Relaxed structures from a DFT study of an adatom of Mn on free-standing monolayer 2H-WSe2

They can include metastable forms and reference structures, such as a clean host or a free molecule. Learned potentials proposed many of the starting structures, and made any amorphous part.

A slab (MnSe72W36, net moment 5 μB), relaxed in HSE06:
109
Lattice="19.7233 0 0 -9.8616 17.0809 0 0 0 19" pbc="T T F"
Se -0.004 1.895 6.334
Se 3.287 1.897 6.323
Se 6.574 1.897 6.321
Se 9.862 1.897 6.321
Se 13.149 1.897 6.323
Se 16.44 1.895 6.334
Se -1.644 4.738 6.332
Se 1.643 4.745 6.323
Se 4.931 4.744 6.32
Se 8.218 4.744 6.319
Se 11.506 4.744 6.32
Se 14.793 4.745 6.323
Se -3.286 7.589 6.325
Se -0.001 7.589 6.325
Se 3.286 7.592 6.321
Se 6.574 7.592 6.319
Se 9.862 7.592 6.319
Se 13.15 7.592 6.321
Se -4.93 10.439 6.323
Se -1.644 10.438 6.324
Se 1.643 10.439 6.323
Se 4.93 10.439 6.321
Se 8.218 10.439 6.32
Se 11.506 10.439 6.321
Se -6.576 13.287 6.325
Se -3.288 13.285 6.324
Se 0.001 13.285 6.324
Se 3.289 13.287 6.325
Se 6.574 13.286 6.323
Se 9.862 13.286 6.323
Se -8.224 16.135 6.332
Se -4.933 16.132 6.325
Se -1.644 16.131 6.323
Se 1.646 16.132 6.325
Se 4.937 16.135 6.332
Se 8.218 16.137 6.334
W -0.001 0.001 8.001
W 3.287 0.002 7.988
W 6.575 0 7.984
W 9.862 0 7.984
W 13.149 0.002 7.988
W 16.438 0.001 8.001
W -1.644 2.845 8.001
W 1.647 2.849 7.983
W 4.932 2.847 7.983
W 8.218 2.847 7.981
W 11.504 2.847 7.983
W 14.789 2.849 7.983
W 0.001 5.692 7.988
W 3.288 5.695 7.983
W 6.575 5.694 7.98
W 9.861 5.694 7.98
W 13.148 5.695 7.983
W 16.435 5.692 7.988
W -4.931 8.54 7.984
W -1.644 8.54 7.986
W 1.644 8.54 7.984
W 4.931 8.54 7.981
W 8.218 8.54 7.98
W 11.505 8.54 7.981
W -6.575 11.387 7.984
W -3.287 11.387 7.985
W 0 11.387 7.985
W 3.287 11.387 7.984
W 6.574 11.386 7.983
W 9.862 11.386 7.982
W -4.931 14.234 7.986
W -1.644 14.234 7.985
W 1.644 14.234 7.986
W 4.933 14.233 7.988
W 8.218 14.23 7.983
W 11.504 14.233 7.988
Se 3.291 1.901 9.647
Se 6.576 1.899 9.644
Se 9.861 1.899 9.644
Se 13.145 1.901 9.647
Se 1.648 4.746 9.647
Se 4.933 4.746 9.643
Se 8.218 4.745 9.642
Se 11.503 4.746 9.643
Se 14.788 4.746 9.647
Se -3.288 7.592 9.647
Se 0.001 7.592 9.647
Se 3.289 7.592 9.644
Se 6.575 7.591 9.642
Se 9.861 7.591 9.642
Se 13.147 7.592 9.644
Se -4.931 10.438 9.645
Se -1.644 10.439 9.646
Se 1.644 10.438 9.645
Se 4.931 10.437 9.644
Se 8.218 10.436 9.643
Se 11.505 10.437 9.644
Se -6.574 13.284 9.647
Se -3.287 13.285 9.646
Se 0 13.285 9.646
Se 3.287 13.284 9.647
Se 6.576 13.28 9.647
Se 9.861 13.28 9.647
Se -4.929 16.132 9.647
Se -1.644 16.132 9.645
Se 1.642 16.132 9.647
Se 0.007 1.902 9.658
Se 16.429 1.902 9.658
Se -1.644 4.75 9.655
Se -8.213 16.129 9.656
Se 4.926 16.129 9.656
Se 8.218 16.124 9.658
Mn 18.082 0.938 12.681

A slab (MnSe72W36, charge -1, net moment 4 μB), relaxed in r2SCAN+rVV10:
109
Lattice="19.7951 0 0 -9.8975 17.143 0 0 0 19" pbc="T T F"
Se 16.479 1.898 6.948
Se 0 1.896 7.049
Se 3.315 1.899 6.951
Se 6.595 1.907 6.98
Se 9.898 1.902 6.963
Se 13.201 1.907 6.98
Se -1.647 4.745 6.993
Se 1.649 4.746 6.993
Se 4.951 4.757 6.975
Se 8.25 4.761 6.965
Se 11.546 4.76 6.965
Se 14.845 4.757 6.974
Se -3.298 7.615 6.973
Se 0 7.612 6.971
Se 3.299 7.616 6.973
Se 6.599 7.617 6.965
Se 9.898 7.619 6.968
Se 13.197 7.617 6.964
Se -4.95 10.478 6.973
Se -1.65 10.475 6.97
Se 1.651 10.475 6.97
Se 4.951 10.478 6.973
Se 8.251 10.479 6.978
Se 11.544 10.479 6.978
Se -6.61 13.343 6.993
Se -3.304 13.335 6.97
Se 0 13.333 6.971
Se 3.305 13.335 6.971
Se 6.611 13.343 6.994
Se 9.898 13.339 6.986
Se -8.269 16.206 7.031
Se -4.962 16.199 6.992
Se -1.65 16.189 6.969
Se 1.651 16.188 6.969
Se 4.963 16.199 6.992
Se 8.27 16.206 7.03
W 9.898 0.001 8.632
W 4.933 2.85 8.645
W 14.864 2.849 8.645
W 8.26 2.859 8.632
W 11.536 2.859 8.632
W 0.002 5.722 8.648
W 3.307 5.713 8.639
W 6.606 5.716 8.633
W 9.898 5.712 8.63
W 13.19 5.715 8.632
W 16.489 5.712 8.638
W -1.642 8.572 8.635
W 1.643 8.572 8.635
W 4.956 8.569 8.633
W 8.244 8.565 8.634
W 11.552 8.566 8.633
W 14.84 8.569 8.633
W -3.297 11.432 8.636
W 0 11.427 8.633
W 3.298 11.432 8.636
W 6.598 11.423 8.642
W 9.898 11.431 8.648
W 13.197 11.423 8.641
W -4.941 14.284 8.649
W -1.654 14.283 8.635
W 1.655 14.284 8.635
W 4.943 14.283 8.649
W -3.29 17.141 8.639
W 3.29 17.141 8.638
W 3.305 0.048 8.661
W 16.493 0.05 8.66
W 1.737 2.834 8.656
W 18.055 2.83 8.655
W 8.267 14.271 8.668
W 11.528 14.27 8.667
W 9.897 17.137 8.727
Se 6.607 1.909 10.297
Se 9.898 1.903 10.3
Se 13.189 1.909 10.296
Se -1.661 4.766 10.3
Se 1.662 4.767 10.302
Se 4.959 4.767 10.302
Se 8.253 4.762 10.297
Se 11.544 4.762 10.296
Se 14.837 4.767 10.302
Se -3.301 7.62 10.296
Se 0 7.625 10.307
Se 3.302 7.621 10.297
Se 6.599 7.616 10.301
Se 9.898 7.615 10.295
Se 13.197 7.615 10.3
Se -4.944 10.471 10.299
Se -1.648 10.476 10.299
Se 1.649 10.476 10.299
Se 4.945 10.472 10.299
Se 8.246 10.465 10.303
Se 11.55 10.465 10.303
Se -6.586 13.32 10.312
Se -3.292 13.329 10.308
Se 0 13.332 10.296
Se 3.293 13.33 10.308
Se 6.587 13.321 10.313
Se 9.898 13.309 10.343
Se -4.934 16.196 10.306
Se -1.643 16.188 10.299
Se 1.644 16.188 10.299
Se 4.935 16.197 10.305
Se 3.332 1.911 10.37
Se 16.463 1.91 10.373
Se -0.001 1.974 10.368
Se -8.186 16.165 10.362
Se 8.187 16.166 10.365
Mn 0 0.052 12.052

A slab (MnSe72W36, charge -1, net moment 6 μB), relaxed in r2SCAN+rVV10:
109
Lattice="19.7951 0 0 -9.8975 17.143 0 0 0 19" pbc="T T F"
Se 9.898 1.905 6.945
Se 6.599 7.62 6.946
Se 13.198 7.62 6.946
Se 0.001 1.885 7.032
Se 3.306 1.91 6.958
Se 6.596 1.908 6.962
Se 13.2 1.908 6.962
Se 16.492 1.909 6.96
Se -1.646 4.747 6.981
Se 1.648 4.746 6.981
Se 4.951 4.759 6.962
Se 8.248 4.761 6.953
Se 11.549 4.761 6.953
Se 14.846 4.759 6.962
Se -3.298 7.617 6.958
Se 0.001 7.613 6.954
Se 3.3 7.617 6.958
Se 9.898 7.62 6.954
Se -4.949 10.477 6.958
Se -1.651 10.475 6.958
Se 1.652 10.475 6.957
Se 4.951 10.477 6.958
Se 8.253 10.477 6.963
Se 11.544 10.477 6.964
Se -6.607 13.341 6.978
Se -3.304 13.337 6.954
Se 0 13.336 6.957
Se 3.306 13.337 6.954
Se 6.609 13.34 6.978
Se 9.899 13.334 6.965
Se -8.267 16.201 7.031
Se -4.963 16.197 6.98
Se -1.651 16.192 6.957
Se 1.651 16.192 6.957
Se 4.963 16.197 6.978
Se 8.268 16.201 7.032
W 3.313 0.05 8.648
W 6.605 0.003 8.624
W 9.898 0.01 8.616
W 13.192 0.003 8.624
W 16.479 0.047 8.649
W 4.946 2.856 8.631
W 8.259 2.854 8.616
W 11.538 2.854 8.616
W 14.851 2.856 8.631
W 0 5.726 8.635
W 3.306 5.717 8.625
W 6.601 5.725 8.617
W 9.899 5.714 8.613
W 13.195 5.725 8.617
W 16.491 5.717 8.625
W -1.641 8.566 8.619
W 1.643 8.566 8.619
W 4.957 8.566 8.617
W 8.241 8.564 8.617
W 11.556 8.564 8.617
W 14.839 8.566 8.617
W -3.299 11.438 8.619
W 0.001 11.428 8.616
W 3.3 11.438 8.619
W 6.599 11.422 8.626
W 9.898 11.436 8.632
W 13.198 11.422 8.626
W -4.941 14.279 8.634
W -1.657 14.283 8.618
W 1.658 14.283 8.618
W 4.942 14.281 8.634
W 0.001 0.001 8.722
W 1.701 2.845 8.652
W 18.097 2.847 8.653
W 8.272 14.248 8.654
W 11.524 14.249 8.655
Se 3.335 1.924 10.34
Se 6.611 1.91 10.284
Se 9.898 1.906 10.286
Se 13.185 1.91 10.284
Se 16.462 1.923 10.339
Se 0 1.983 10.349
Se -1.658 4.779 10.295
Se 1.659 4.778 10.293
Se 4.961 4.77 10.286
Se 8.251 4.763 10.276
Se 11.546 4.763 10.276
Se 14.836 4.77 10.285
Se -3.301 7.625 10.281
Se 0.001 7.628 10.295
Se 3.303 7.625 10.282
Se 6.6 7.619 10.287
Se 9.898 7.616 10.276
Se 13.197 7.619 10.287
Se -4.943 10.47 10.281
Se -1.649 10.476 10.278
Se 1.65 10.476 10.278
Se 4.945 10.47 10.281
Se 8.248 10.463 10.285
Se 11.549 10.463 10.286
Se -6.583 13.314 10.298
Se -3.291 13.331 10.293
Se 0.001 13.334 10.277
Se 3.293 13.33 10.292
Se 6.584 13.314 10.297
Se 9.898 13.301 10.337
Se -8.184 16.148 10.341
Se 8.184 16.148 10.338
Se -4.931 16.192 10.292
Se -1.643 16.191 10.281
Se 1.643 16.19 10.281
Se 4.93 16.191 10.294
Mn 9.896 17.117 12.055

A slab (MnSe72W36, charge -1, net moment 4 μB), relaxed in r2SCAN+rVV10:
109
Lattice="19.7951 0 0 -9.8975 17.143 0 0 0 19" pbc="T T F"
Se -0.008 1.9 6.812
Se 3.301 1.904 6.789
Se 6.6 1.902 6.787
Se 9.897 1.902 6.788
Se 13.196 1.905 6.789
Se 16.504 1.9 6.813
Se -1.649 4.751 6.808
Se 1.651 4.76 6.792
Se 4.949 4.761 6.788
Se 8.249 4.76 6.784
Se 11.548 4.761 6.788
Se 14.845 4.76 6.792
Se -3.297 7.612 6.797
Se -0.001 7.612 6.797
Se 3.299 7.619 6.788
Se 6.599 7.618 6.784
Se 9.898 7.618 6.784
Se 13.198 7.619 6.788
Se -4.948 10.475 6.792
Se -1.649 10.473 6.793
Se 1.65 10.475 6.792
Se 4.947 10.475 6.789
Se 8.249 10.474 6.789
Se 11.55 10.475 6.789
Se -6.602 13.336 6.798
Se -3.299 13.332 6.793
Se 0.001 13.332 6.793
Se 3.304 13.336 6.798
Se 6.6 13.331 6.791
Se 9.897 13.331 6.791
Se -8.255 16.194 6.809
Se -4.954 16.191 6.797
Se -1.649 16.187 6.791
Se 1.656 16.191 6.798
Se 4.957 16.194 6.809
Se 8.249 16.195 6.817
W 1.662 2.859 8.449
W 8.248 2.857 8.449
W 14.834 2.859 8.449
W 6.601 5.715 8.447
W 9.896 5.715 8.447
W 4.951 8.568 8.449
W 8.249 8.566 8.448
W 11.546 8.568 8.45
W 0.001 0.003 8.485
W 3.298 0.008 8.462
W 6.6 0 8.453
W 9.897 0 8.453
W 13.199 0.009 8.462
W 16.496 0.002 8.486
W -1.648 2.855 8.486
W 4.953 2.856 8.451
W 11.544 2.856 8.451
W 0.005 5.709 8.463
W 3.302 5.717 8.451
W 13.195 5.717 8.451
W 16.492 5.708 8.463
W -1.649 8.57 8.458
W 1.652 8.569 8.454
W 14.846 8.569 8.454
W -6.598 11.427 8.454
W -3.298 11.428 8.455
W 0 11.428 8.455
W 3.3 11.427 8.454
W 6.597 11.425 8.452
W 9.9 11.425 8.452
W -4.946 14.283 8.457
W -1.649 14.283 8.455
W 1.648 14.283 8.457
W 4.959 14.28 8.463
W 8.248 14.266 8.452
W 11.539 14.281 8.463
Se 3.309 1.911 10.123
Se 6.602 1.906 10.114
Se 9.895 1.906 10.114
Se 13.187 1.911 10.124
Se -1.649 4.774 10.136
Se 1.662 4.763 10.12
Se 4.954 4.763 10.111
Se 8.248 4.762 10.111
Se 11.543 4.764 10.111
Se 14.835 4.763 10.121
Se -3.301 7.619 10.119
Se 0.003 7.619 10.119
Se 3.303 7.618 10.115
Se 6.601 7.617 10.112
Se 9.896 7.617 10.112
Se 13.194 7.619 10.115
Se -4.949 10.474 10.116
Se -1.649 10.475 10.119
Se 1.651 10.474 10.116
Se 4.949 10.471 10.115
Se 8.249 10.468 10.111
Se 11.548 10.471 10.115
Se -6.598 13.329 10.118
Se -3.297 13.331 10.12
Se -0.001 13.331 10.119
Se 3.3 13.329 10.118
Se 6.601 13.319 10.125
Se 9.896 13.319 10.125
Se -8.235 16.183 10.134
Se -4.946 16.192 10.117
Se -1.649 16.189 10.116
Se 1.648 16.192 10.117
Se 4.937 16.183 10.134
Se 0.002 1.905 10.155
Se 16.495 1.906 10.156
Se 8.249 16.185 10.152
Mn 18.144 0.94 12.216

A slab (MnSe72W36, charge -1, net moment 6 μB), relaxed in r2SCAN+rVV10:
109
Lattice="19.7951 0 0 -9.8975 17.143 0 0 0 19" pbc="T T F"
Se -0.007 1.9 6.805
Se 3.3 1.905 6.786
Se 6.6 1.902 6.782
Se 9.897 1.902 6.782
Se 13.198 1.904 6.785
Se 16.505 1.9 6.807
Se -1.649 4.748 6.806
Se 1.652 4.758 6.788
Se 4.949 4.76 6.784
Se 8.249 4.759 6.779
Se 11.548 4.76 6.784
Se 14.845 4.758 6.788
Se -3.296 7.611 6.791
Se -0.002 7.611 6.792
Se 3.299 7.618 6.782
Se 6.599 7.618 6.778
Se 9.898 7.618 6.778
Se 13.199 7.618 6.782
Se -4.948 10.474 6.788
Se -1.649 10.472 6.789
Se 1.649 10.474 6.788
Se 4.948 10.475 6.785
Se 8.249 10.474 6.786
Se 11.55 10.476 6.785
Se -6.602 13.336 6.793
Se -3.299 13.332 6.788
Se 0.001 13.332 6.788
Se 3.304 13.336 6.793
Se 6.601 13.331 6.787
Se 9.896 13.331 6.788
Se -8.256 16.194 6.807
Se -4.955 16.191 6.794
Se -1.649 16.186 6.788
Se 1.656 16.191 6.794
Se 4.958 16.194 6.806
Se 8.249 16.195 6.815
W 6.6 0.002 8.449
W 9.896 0.001 8.449
W 1.658 2.857 8.445
W 4.953 2.854 8.447
W 8.248 2.856 8.444
W 11.545 2.853 8.446
W 14.837 2.856 8.445
W 3.303 5.717 8.446
W 6.602 5.715 8.442
W 9.895 5.716 8.442
W 13.194 5.717 8.446
W 1.652 8.567 8.449
W 4.951 8.566 8.445
W 8.249 8.564 8.443
W 11.546 8.567 8.444
W 14.847 8.567 8.449
W -6.598 11.428 8.45
W 3.3 11.427 8.45
W 6.597 11.426 8.449
W 9.9 11.425 8.448
W 8.248 14.266 8.45
W 0.001 0.008 8.482
W 3.299 0.01 8.458
W 13.198 0.01 8.458
W 16.496 0.006 8.481
W 18.148 2.847 8.483
W 0.007 5.708 8.458
W 16.49 5.709 8.458
W -1.649 8.568 8.453
W -3.298 11.428 8.451
W 0 11.429 8.451
W -4.947 14.282 8.453
W -1.649 14.281 8.451
W 1.648 14.282 8.453
W 4.958 14.278 8.459
W 11.541 14.279 8.459
Se 3.308 1.912 10.119
Se 6.602 1.906 10.111
Se 9.895 1.906 10.11
Se 13.188 1.911 10.12
Se -1.649 4.771 10.129
Se 1.663 4.762 10.116
Se 4.954 4.763 10.105
Se 8.249 4.762 10.106
Se 11.543 4.763 10.104
Se 14.834 4.762 10.116
Se -3.301 7.618 10.115
Se 0.003 7.618 10.114
Se 3.303 7.618 10.111
Se 6.601 7.616 10.108
Se 9.896 7.616 10.108
Se 13.194 7.618 10.11
Se -4.949 10.473 10.111
Se -1.649 10.474 10.114
Se 1.65 10.473 10.111
Se 4.949 10.47 10.11
Se 8.249 10.467 10.106
Se 11.549 10.47 10.109
Se -6.597 13.328 10.115
Se -3.297 13.331 10.115
Se -0.001 13.331 10.116
Se 3.299 13.328 10.115
Se 6.6 13.318 10.122
Se 9.897 13.318 10.121
Se -8.235 16.183 10.129
Se -4.946 16.191 10.113
Se -1.649 16.188 10.111
Se 1.648 16.192 10.113
Se 4.937 16.183 10.129
Se 8.249 16.183 10.144
Se 0 1.904 10.158
Se 16.496 1.906 10.154
Mn 18.135 0.92 12.222

A slab (MnSe72W36, charge -1, net moment 2 μB), relaxed in r2SCAN+rVV10:
109
Lattice="19.7951 0 0 -9.8975 17.143 0 0 0 19" pbc="T T F"
Se 3.298 1.903 7.29
Se 6.591 1.906 7.272
Se 9.898 1.905 7.26
Se 13.205 1.906 7.272
Se 16.499 1.903 7.29
Se -1.647 4.742 7.291
Se 1.648 4.742 7.29
Se 4.947 4.754 7.272
Se 8.248 4.761 7.259
Se 11.549 4.761 7.259
Se 14.85 4.754 7.272
Se -3.297 7.617 7.26
Se 0.001 7.609 7.267
Se 3.298 7.617 7.26
Se 6.6 7.618 7.26
Se 9.898 7.62 7.259
Se 13.197 7.618 7.26
Se -4.949 10.478 7.261
Se -1.649 10.476 7.258
Se 1.651 10.476 7.258
Se 4.951 10.478 7.26
Se 8.254 10.482 7.273
Se 11.542 10.482 7.273
Se -6.614 13.345 7.29
Se -3.307 13.338 7.267
Se 0.001 13.334 7.258
Se 3.308 13.338 7.267
Se 6.615 13.345 7.29
Se 9.898 13.335 7.29
Se -4.967 16.198 7.29
Se -1.652 16.19 7.26
Se 1.653 16.19 7.26
Se 4.968 16.198 7.29
Se 0.001 1.872 7.372
Se -8.277 16.207 7.374
Se 8.279 16.207 7.375
W 6.608 -0.002 8.934
W 9.898 -0.001 8.923
W 13.188 -0.002 8.934
W 8.251 2.859 8.927
W 11.545 2.859 8.927
W -3.302 5.723 8.934
W 0.001 5.716 8.948
W 3.304 5.723 8.934
W 6.602 5.715 8.927
W 9.898 5.714 8.923
W 13.194 5.715 8.927
W -4.947 8.572 8.924
W -1.649 8.574 8.926
W 1.65 8.574 8.926
W 4.948 8.572 8.924
W 8.249 8.567 8.927
W 11.547 8.567 8.927
W -6.592 11.421 8.934
W -3.296 11.427 8.926
W 0.001 11.428 8.922
W 3.298 11.427 8.925
W 6.593 11.421 8.934
W -4.947 14.285 8.948
W -1.647 14.284 8.925
W 1.648 14.284 8.925
W 4.948 14.285 8.947
W 3.32 0.038 8.973
W 16.476 0.038 8.973
W 1.693 2.855 8.973
W 4.948 2.856 8.951
W 14.849 2.856 8.951
W 18.103 2.855 8.973
W 9.898 11.43 8.951
W 8.271 14.248 8.973
W 11.525 14.248 8.973
W 0.001 0.002 9.073
Se 6.612 1.905 10.6
Se 9.898 1.904 10.589
Se 13.184 1.905 10.6
Se -1.665 4.787 10.611
Se 1.667 4.787 10.611
Se 4.957 4.773 10.6
Se 8.251 4.763 10.59
Se 11.545 4.763 10.59
Se 14.839 4.773 10.6
Se -3.3 7.629 10.594
Se 0.001 7.63 10.597
Se 3.301 7.629 10.594
Se 6.598 7.619 10.589
Se 9.898 7.615 10.59
Se 13.198 7.619 10.589
Se -4.94 10.47 10.594
Se -1.647 10.477 10.59
Se 1.648 10.477 10.59
Se 4.941 10.47 10.593
Se 8.243 10.463 10.6
Se 11.554 10.463 10.6
Se -6.583 13.306 10.612
Se -3.289 13.328 10.597
Se 0.001 13.331 10.589
Se 3.29 13.328 10.596
Se 6.585 13.306 10.612
Se -4.918 16.192 10.611
Se -1.64 16.186 10.593
Se 1.641 16.186 10.593
Se 4.919 16.192 10.611
Se 3.323 1.918 10.657
Se 16.473 1.918 10.657
Se 9.898 13.306 10.657
Se 0 2.082 10.782
Se -8.094 16.101 10.781
Se 8.094 16.101 10.78
Mn 0 -0.001 11.742

A slab (MnSe72W36, charge -2, net moment 3 μB), relaxed in r2SCAN+rVV10:
109
Lattice="19.7951 0 0 -9.8975 17.143 0 0 0 19" pbc="T T F"
Se 8.183 16.198 7.416
Se 0.001 1.916 7.517
Se 6.59 1.919 7.502
Se 9.891 1.922 7.48
Se 13.185 1.933 7.479
Se -1.654 4.732 7.54
Se 4.939 4.765 7.539
Se 8.244 4.791 7.511
Se 11.544 4.798 7.506
Se 14.85 4.784 7.51
Se -3.299 7.614 7.535
Se 0.001 7.595 7.536
Se 3.302 7.607 7.545
Se 13.189 7.651 7.539
Se -1.652 10.461 7.522
Se 1.66 10.461 7.529
Se 4.957 10.479 7.545
Se -3.315 13.322 7.53
Se 0.006 13.312 7.499
Se 3.335 13.329 7.523
Se -1.642 16.178 7.477
Se 1.651 16.175 7.466
Se 16.478 1.844 7.591
Se 3.299 1.865 7.582
Se 1.648 4.728 7.56
Se 6.602 7.639 7.551
Se 9.902 7.657 7.552
Se -4.964 10.489 7.561
Se 8.267 10.502 7.595
Se 11.536 10.525 7.584
Se -6.649 13.364 7.64
Se -4.955 16.179 7.573
Se 4.972 16.212 7.579
Se 6.67 13.342 7.654
Se -8.215 16.177 7.676
Se 9.843 13.445 7.821
W 13.126 0.042 9.149
W 11.54 2.875 9.148
W 9.771 17.042 9.111
W 0.009 17.14 9.132
W 6.65 0.009 9.161
W 1.657 2.825 9.229
W 18.139 2.834 9.206
W 4.963 2.861 9.201
W 8.249 2.87 9.157
W 14.787 2.894 9.176
W -0.01 5.695 9.206
W 3.293 5.705 9.212
W 6.599 5.718 9.194
W 9.897 5.727 9.184
W 13.2 5.731 9.181
W 16.497 5.705 9.197
W -4.942 8.568 9.205
W -1.645 8.562 9.194
W 1.647 8.557 9.199
W 4.936 8.576 9.215
W 8.249 8.58 9.23
W 11.558 8.599 9.227
W -3.281 11.422 9.2
W 0.001 11.416 9.177
W 3.297 11.428 9.2
W -4.917 14.266 9.244
W -1.636 14.28 9.161
W 1.652 14.281 9.158
W 4.927 14.283 9.23
W 3.37 0.002 9.308
W -6.592 11.427 9.258
W 6.587 11.364 9.253
W 9.904 11.375 9.298
W 6.68 17.041 9.289
W -8.159 14.354 9.424
W 8.112 14.627 9.389
Se -0.023 1.782 10.83
Se 6.633 1.91 10.838
Se 9.9 1.905 10.804
Se 13.157 1.922 10.829
Se 16.437 1.915 10.842
Se 8.256 4.758 10.841
Se 11.544 4.763 10.833
Se 0.01 13.332 10.825
Se -1.604 16.193 10.814
Se 1.626 16.192 10.817
Se 3.335 1.946 10.903
Se -1.657 4.733 10.87
Se 1.636 4.742 10.877
Se 4.959 4.765 10.864
Se 14.833 4.773 10.857
Se -3.29 7.607 10.862
Se -0.004 7.605 10.863
Se 3.288 7.61 10.873
Se 6.591 7.608 10.874
Se 9.905 7.608 10.874
Se 13.205 7.613 10.868
Se 8.228 10.446 10.932
Se -4.912 10.459 10.881
Se -1.632 10.466 10.856
Se 1.64 10.471 10.853
Se 4.909 10.464 10.902
Se 11.574 10.463 10.945
Se -3.239 13.321 10.867
Se 3.268 13.337 10.863
Se 6.548 13.311 10.921
Se -4.788 16.191 10.878
Se 4.818 16.219 10.853
Se -6.506 13.285 10.97
Se 9.821 13.339 10.998
Mn 9.887 15.79 11.205
Se -7.673 16.127 11.385
Se 7.678 16.174 11.584

A slab (MnSe72W36, charge -2, net moment 5 μB), relaxed in r2SCAN+rVV10:
109
Lattice="19.7951 0 0 -9.8975 17.143 0 0 0 19" pbc="T T F"
Se 0.002 1.918 7.496
Se 6.596 1.925 7.472
Se 9.899 1.926 7.462
Se 13.201 1.926 7.479
Se -1.653 4.728 7.537
Se 1.649 4.733 7.532
Se 4.942 4.773 7.512
Se 8.249 4.796 7.492
Se 11.551 4.796 7.495
Se 14.856 4.773 7.511
Se -3.3 7.608 7.526
Se -0.002 7.594 7.521
Se 3.3 7.609 7.525
Se 6.606 7.648 7.532
Se 13.192 7.645 7.534
Se 9.901 7.661 7.539
Se -4.961 10.482 7.541
Se -1.656 10.456 7.506
Se 1.654 10.458 7.51
Se 4.953 10.48 7.529
Se -3.321 13.319 7.507
Se 0 13.31 7.48
Se 3.32 13.324 7.51
Se -4.953 16.183 7.539
Se -1.644 16.179 7.454
Se 1.649 16.177 7.453
Se 8.189 16.202 7.495
Se 16.487 1.844 7.585
Se 3.302 1.868 7.555
Se 8.27 10.527 7.592
Se 11.538 10.516 7.564
Se -6.662 13.356 7.633
Se 6.653 13.359 7.643
Se -8.183 16.177 7.55
Se 4.963 16.192 7.564
Se 9.856 13.45 7.797
W 6.646 0.018 9.131
W 9.902 -0.001 9.111
W 13.137 0.022 9.139
W 8.25 2.874 9.134
W 11.544 2.873 9.137
W -1.644 14.28 9.138
W 1.641 14.282 9.141
W 9.882 17.039 9.067
W 1.657 2.832 9.199
W 18.144 2.827 9.203
W 4.972 2.867 9.171
W 14.813 2.881 9.179
W 0 5.693 9.191
W 3.292 5.703 9.189
W 6.601 5.722 9.171
W 9.899 5.727 9.169
W 13.203 5.723 9.175
W 16.499 5.704 9.192
W -4.936 8.571 9.196
W -1.647 8.56 9.182
W 1.644 8.557 9.18
W 4.936 8.576 9.194
W 8.248 8.59 9.213
W 11.555 8.599 9.215
W -3.285 11.419 9.182
W -0.004 11.413 9.159
W 3.29 11.419 9.183
W 6.567 11.392 9.238
W 13.201 11.4 9.24
W -4.918 14.278 9.213
W 4.911 14.277 9.224
W 9.934 11.385 9.288
W -6.559 17.121 9.267
W 6.614 17.071 9.298
W -8.175 14.45 9.375
W 8.116 14.548 9.388
Se -0.001 1.769 10.802
Se 6.631 1.912 10.812
Se 9.896 1.906 10.785
Se 13.161 1.914 10.818
Se 4.961 4.765 10.839
Se 8.253 4.759 10.821
Se 11.543 4.761 10.822
Se -0.001 7.604 10.848
Se -1.635 10.467 10.84
Se 1.633 10.467 10.836
Se -3.253 13.326 10.843
Se -0.003 13.331 10.805
Se 3.246 13.326 10.85
Se -4.801 16.199 10.844
Se -1.616 16.194 10.789
Se 1.613 16.191 10.798
Se 3.339 1.937 10.86
Se 16.454 1.924 10.858
Se -1.646 4.734 10.859
Se 1.645 4.736 10.859
Se 14.837 4.77 10.852
Se -3.287 7.608 10.855
Se 3.289 7.606 10.85
Se 6.592 7.613 10.853
Se 9.9 7.612 10.859
Se 13.206 7.612 10.855
Se -4.91 10.463 10.873
Se 4.903 10.458 10.882
Se 8.229 10.47 10.907
Se 11.582 10.457 10.938
Se -6.532 13.308 10.918
Se 6.52 13.297 10.922
Se 4.791 16.2 10.855
Se 9.855 13.36 10.988
Mn 9.865 15.865 11.229
Se -7.674 16.138 11.393
Se 7.623 16.14 11.547
